DFT results

V2MnCoIr2Ga2 [#115] | r2SCAN meta-GGA | volume-normalized absorption cross section of a small nanosphere in water (400–700 nm) 9.5 μm²/μm³ | volume-normalized absorption cross section of a small nanosphere in water (700–1350 nm) 5.3 μm²/μm³